First-principles data

According to HSE06, a Ruddlesden-Popper Ba2ZrO4(100) slab (8.3 Å film) has an IP of 4.61 eV.
At the HSE12s level, AgSeO3 [P-1] shows a calculated electronic band gap of 0.57 eV.